First-principles data

When Cd2MgK3F9 (P-3m1) is calculated with DFT-LDA (remark: doubtful: it includes the strain energy of another functional's geometry), the ΔE_mix vs. Pm-3m KMgF3 and Pm-3m KCdF3 is -0.478 meV atom⁻¹.